Simulation summary

r2SCAN+rVV10 gives a ferroelectric Pca2_1 Hf0.5Zr0.5O2(001) film sandwiched between Hf(0001) electrodes under short-circuit conditions (8 cation planes thick, ordered alloy, hcp Hf strained to fit the film, abrupt single-domain model, polarization counted from cubic fluorite, polarized from bottom to top, with one O moved from the film's outermost layer into the electrode at the top interface, one per 79 Å², neutral cell, planes counted from the interface that the polarization points away from) (remark: not checked against measurements; the electrode is strained by up to 5.1%) a density of states at the Fermi level in cation plane 1 of 0.083 per eV per cation, a density of states at the Fermi level in cation plane 2 of 0.0044 per eV per cation, a density of states at the Fermi level in cation plane 3 of 0.00052 per eV per cation, a density of states at the Fermi level in cation plane 4 of 7.2e-05 per eV per cation, a density of states at the Fermi level in cation plane 5 of 0.00027 per eV per cation and a density of states at the Fermi level in cation plane 6 of 0.0027 per eV per cation.
r2SCAN+rVV10 gives a RuAl(110)/Pca2_1-Hf0.5Zr0.5O2(001)/RuAl(110) heterostructure under short-circuit boundary conditions (8 cation planes thick, ordered alloy, CsCl-type RuAl strained to fit the film, abrupt single-domain model, polarization counted from cubic fluorite, with 1 O removed for each outermost cation at its top interface, polarized toward the top interface, planes counted from the interface that the polarization points away from) (remark: not checked against measurements) a density of states at the Fermi level in cation plane 1 of 0.071 per eV per cation, a density of states at the Fermi level in cation plane 2 of 0.0044 per eV per cation, a density of states at the Fermi level in cation plane 3 of 0.00038 per eV per cation, a density of states at the Fermi level in cation plane 4 of 7e-05 per eV per cation, a density of states at the Fermi level in cation plane 5 of 0.00040 per eV per cation and a density of states at the Fermi level in cation plane 6 of 0.0067 per eV per cation.
r2SCAN+rVV10 predicts that the Pt(111)/w-Al0.67Sc0.33N(0001)/Pt(111) capacitor in short circuit (8 cation planes thick, ordered alloy with zigzag chains of the rarer cation, fcc Pt strained to fit the film, abrupt single-domain model, polarized from bottom to top, with one added N atom in the top electrode, one per 55 Å², neutral cell, planes counted from the interface that the polarization points away from) (remark: not checked against measurements) has a density of states at the Fermi level in cation plane 1 of 0.019 per eV per cation, a density of states at the Fermi level in cation plane 2 of 0.0025 per eV per cation, a density of states at the Fermi level in cation plane 3 of 0.00031 per eV per cation, a density of states at the Fermi level in cation plane 4 of 8.2e-05 per eV per cation, a density of states at the Fermi level in cation plane 5 of 0.00020 per eV per cation and a density of states at the Fermi level in cation plane 6 of 0.00064 per eV per cation.
r2SCAN+rVV10 gives ferroelectric t-PbZr0.5Ti0.5O3(001) (P4mm) between (001)-oriented nickel plates with no voltage across them (17 cation planes thick, ending in PbO, ordered alloy, fcc Ni strained to fit the film, single domain, planes counted from the interface that the polarization points away from) (remark: not checked against measurements; an interface reacted) a density of states at the Fermi level in cation plane 1 of 0.088 per eV per cation, a density of states at the Fermi level in cation plane 2 of 0.022 per eV per cation, a density of states at the Fermi level in cation plane 3 of 0.0026 per eV per cation, a density of states at the Fermi level in cation plane 4 of 0.00049 per eV per cation, a density of states at the Fermi level in cation plane 5 of 9.6e-05 per eV per cation and a density of states at the Fermi level in cation plane 6 of 1.3e-05 per eV per cation.
r2SCAN+rVV10 gives the Al(111)/w-Al0.67Sc0.33N(0001)/Al(111) capacitor in short circuit (8 cation planes thick, ordered alloy with zigzag chains of the rarer cation, fcc Al strained to fit the film, abrupt single-domain model, polarized from bottom to top, with one N vacancy in the layer of cation plane 3 from the bottom, one per 55 Å², neutral cell, planes counted from the interface that the polarization points away from) (remark: not checked against measurements; an electrode reconstructed) a density of states at the Fermi level in cation plane 1 of 0.050 per eV per cation, a density of states at the Fermi level in cation plane 2 of 0.0083 per eV per cation, a density of states at the Fermi level in cation plane 3 of 0.0021 per eV per cation, a density of states at the Fermi level in cation plane 4 of 0.00037 per eV per cation, a density of states at the Fermi level in cation plane 5 of 0.00023 per eV per cation and a density of states at the Fermi level in cation plane 6 of 0.00081 per eV per cation.
r2SCAN+rVV10 predicts that a shorted capacitor of tetragonal (P42/nmc) HfO2 (100) between N-ended TiN(111) electrodes (8 cation planes thick, clamped to the polar phase's lattice, pseudocubic indices, fourfold axis in the plane along the polar phase's long axis, rock-salt TiN strained to fit the film, abrupt single-domain model, planes counted from an interface, mean of both sides) (remark: not checked against measurements; an electrode reconstructed) has a density of states at the Fermi level in cation plane 1 of 0.013 per eV per cation, a density of states at the Fermi level in cation plane 2 of 8.6e-05 per eV per cation, a density of states at the Fermi level in cation plane 3 of 6.5e-06 per eV per cation and a density of states at the Fermi level in cation plane 4 of 6e-07 per eV per cation.
r2SCAN+rVV10 gives an MFM capacitor at V = 0 (film: Pca21 Hf0.5Zr0.5O2 (001), both electrodes: TiN (111) with N termination) (8 cation planes thick, ordered alloy, rock-salt TiN strained to fit the film, abrupt single-domain model, polarization counted from cubic fluorite, with 1/2 O removed for each outermost cation at its top interface, polarized toward the top interface, planes counted from the interface that the polarization points away from) (remark: not checked against measurements; an electrode reconstructed) a density of states at the Fermi level in cation plane 1 of 0.00034 per eV per cation, a density of states at the Fermi level in cation plane 2 of 2e-05 per eV per cation, a density of states at the Fermi level in cation plane 3 of 1.4e-06 per eV per cation, a density of states at the Fermi level in cation plane 4 of 1.5e-06 per eV per cation, a density of states at the Fermi level in cation plane 5 of 1.7e-05 per eV per cation and a density of states at the Fermi level in cation plane 6 of 0.00025 per eV per cation.
r2SCAN+rVV10 predicts that wurtzite Al0.86Sc0.14N(0001) sandwiched between short-circuited Co(0001) electrodes (8 cation planes thick, ordered alloy with zigzag chains of the rarer cation, hcp Co strained to fit the film, abrupt single-domain model, planes counted from the interface that the polarization points away from) (remark: not checked against measurements; an electrode reconstructed) has a density of states at the Fermi level in cation plane 1 of 0.013 per eV per cation, a density of states at the Fermi level in cation plane 2 of 0.0017 per eV per cation, a density of states at the Fermi level in cation plane 3 of 0.00016 per eV per cation, a density of states at the Fermi level in cation plane 4 of 3e-05 per eV per cation, a density of states at the Fermi level in cation plane 5 of 8.2e-05 per eV per cation and a density of states at the Fermi level in cation plane 6 of 0.00049 per eV per cation.
r2SCAN+rVV10 predicts that a short-circuited NiAl(110)/wurtzite ZnO(0001)/NiAl(110) capacitor (CsCl-structure NiAl strained onto a film of 8 cation planes, atomically abrupt contacts, single-domain state, plane numbering follows the polarization direction) (remark: not checked against measurements) has a density of states at the Fermi level in cation plane 1 of 0.027 per eV per cation, a density of states at the Fermi level in cation plane 2 of 0.0059 per eV per cation, a density of states at the Fermi level in cation plane 3 of 0.0057 per eV per cation, a density of states at the Fermi level in cation plane 4 of 0.0050 per eV per cation, a density of states at the Fermi level in cation plane 5 of 0.0033 per eV per cation and a density of states at the Fermi level in cation plane 6 of 0.0021 per eV per cation.
r2SCAN+rVV10 gives a short-circuited WSi2(110)/wurtzite AlN(0001)/WSi2(110) capacitor (8 cation planes thick, tetragonal WSi2 strained to fit the film, abrupt single-domain model, polarized from bottom to top, with one N moved from the film's outermost layer into the electrode at the bottom interface, one per 75 Å², neutral cell, planes counted from the interface that the polarization points away from) (remark: not checked against measurements; an electrode reconstructed) a density of states at the Fermi level in cation plane 1 of 0.0032 per eV per cation, a density of states at the Fermi level in cation plane 2 of 0.00024 per eV per cation, a density of states at the Fermi level in cation plane 3 of 2.4e-05 per eV per cation, a density of states at the Fermi level in cation plane 4 of 7e-06 per eV per cation, a density of states at the Fermi level in cation plane 5 of 3.2e-05 per eV per cation and a density of states at the Fermi level in cation plane 6 of 0.00045 per eV per cation.
r2SCAN+rVV10 gives a shorted capacitor of wurtzite Al0.67Sc0.33N (0001) between Ti-ended TiN(111) electrodes (8 cation planes thick, ordered alloy with zigzag chains of the rarer cation, rock-salt TiN strained to fit the film, abrupt single-domain model, with 1 N removed and 1 O added for each outermost cation at its top interface, polarized toward the top interface, planes counted from the interface that the polarization points away from) (remark: not checked against measurements; the electrode is strained by up to 5.6%) a density of states at the Fermi level in cation plane 1 of 0.052 per eV per cation, a density of states at the Fermi level in cation plane 2 of 0.0088 per eV per cation, a density of states at the Fermi level in cation plane 3 of 0.0011 per eV per cation, a density of states at the Fermi level in cation plane 4 of 0.00025 per eV per cation, a density of states at the Fermi level in cation plane 5 of 0.00019 per eV per cation and a density of states at the Fermi level in cation plane 6 of 0.0017 per eV per cation.
r2SCAN+rVV10 predicts that the Mo(110)/w-Al0.67Sc0.33N(0001)/Mo(110) capacitor in short circuit (8 cation planes thick, ordered alloy with zigzag chains of the rarer cation, at +1% biaxial strain, bcc Mo strained to fit the film, abrupt single-domain model, planes counted from the interface that the polarization points away from) (remark: not checked against measurements) has a density of states at the Fermi level in cation plane 1 of 0.049 per eV per cation, a density of states at the Fermi level in cation plane 2 of 0.0059 per eV per cation, a density of states at the Fermi level in cation plane 3 of 0.00079 per eV per cation, a density of states at the Fermi level in cation plane 4 of 0.00014 per eV per cation, a density of states at the Fermi level in cation plane 5 of 0.00030 per eV per cation and a density of states at the Fermi level in cation plane 6 of 0.0016 per eV per cation.
r2SCAN+rVV10 predicts that a ferroelectric Pca2_1 Hf0.5Zr0.5O2(001) film sandwiched between Ta(110) electrodes under short-circuit conditions (8 cation planes thick, ordered alloy, bcc Ta strained to fit the film, abrupt single-domain model, polarization counted from cubic fluorite, polarized from bottom to top, with one O moved from the film's outermost layer into the electrode at the bottom interface, one per 79 Å², neutral cell, planes counted from the interface that the polarization points away from) (remark: not checked against measurements) has a density of states at the Fermi level in cation plane 1 of 0.16 per eV per cation, a density of states at the Fermi level in cation plane 2 of 0.0098 per eV per cation, a density of states at the Fermi level in cation plane 3 of 0.00072 per eV per cation, a density of states at the Fermi level in cation plane 4 of 6.8e-05 per eV per cation, a density of states at the Fermi level in cation plane 5 of 8.8e-05 per eV per cation and a density of states at the Fermi level in cation plane 6 of 0.0011 per eV per cation.
r2SCAN+rVV10 predicts that a shorted capacitor of tetragonal (P42/nmc) Hf0.5Zr0.5O2 (100) between O-ended IrO2(100) electrodes (8 cation planes thick, ordered alloy, clamped to the polar phase's lattice, pseudocubic indices, fourfold axis in the plane along the polar phase's long axis, rutile IrO2 strained to fit the film, abrupt single-domain model, planes counted from an interface, mean of both sides) (remark: not checked against measurements; an electrode reconstructed) has a density of states at the Fermi level in cation plane 1 of 0.0405 per eV per cation, a density of states at the Fermi level in cation plane 2 of 0.00265 per eV per cation, a density of states at the Fermi level in cation plane 3 of 0.00022 per eV per cation and a density of states at the Fermi level in cation plane 4 of 1.85e-05 per eV per cation.
r2SCAN+rVV10 predicts that a RuAl(001)/PbTiO3(001)/RuAl(001) capacitor (P4mm film, Ru-terminated electrodes) under short-circuit boundary conditions (16 cation planes thick, ending in TiO2 below and PbO above, CsCl-type RuAl strained to fit the film, abrupt single-domain model, polarized toward the top interface, planes counted from the interface that the polarization points away from) (remark: not checked against measurements; the electrode is strained by up to 8.0%) has a density of states at the Fermi level in cation plane 1 of 0.12 per eV per cation, a density of states at the Fermi level in cation plane 2 of 0.0051 per eV per cation, a density of states at the Fermi level in cation plane 3 of 0.0017 per eV per cation, a density of states at the Fermi level in cation plane 4 of 8.9e-05 per eV per cation, a density of states at the Fermi level in cation plane 5 of 3.9e-05 per eV per cation and a density of states at the Fermi level in cation plane 6 of 1.1e-06 per eV per cation.
r2SCAN+rVV10 predicts that a shorted capacitor of tetragonal (P4mm) KNbO3 (001) between Ag(001) electrodes (17 cation planes thick, ending in NbO2, fcc Ag strained to fit the film, started as one domain, polarity named as it started, planes counted from the interface that the polarization points away from) (remark: not checked against measurements; the film split into two opposed domains, so its polarization and field are only means) has a density of states at the Fermi level in cation plane 1 of 0.55 per eV per cation, a density of states at the Fermi level in cation plane 2 of 0.0068 per eV per cation, a density of states at the Fermi level in cation plane 3 of 0.44 per eV per cation, a density of states at the Fermi level in cation plane 4 of 0.0054 per eV per cation, a density of states at the Fermi level in cation plane 5 of 0.41 per eV per cation and a density of states at the Fermi level in cation plane 6 of 0.0061 per eV per cation.
r2SCAN+rVV10 gives a ferroelectric Pca2_1 ZrO2(111) film sandwiched between Ru(0001) electrodes under short-circuit conditions (6 cation planes thick, hcp Ru strained to fit the film, abrupt single-domain model, polarization counted from cubic fluorite, with 1/2 O added and 1/2 H added for each outermost cation at its top interface, polarized away from the top interface, planes counted from the interface that the polarization points away from) (remark: not checked against measurements) a density of states at the Fermi level in cation plane 1 of 0.012 per eV per cation, a density of states at the Fermi level in cation plane 2 of 0.00062 per eV per cation, a density of states at the Fermi level in cation plane 3 of 4.7e-05 per eV per cation, a density of states at the Fermi level in cation plane 4 of 0.00026 per eV per cation, a density of states at the Fermi level in cation plane 5 of 0.0048 per eV per cation and a density of states at the Fermi level in cation plane 6 of 0.099 per eV per cation.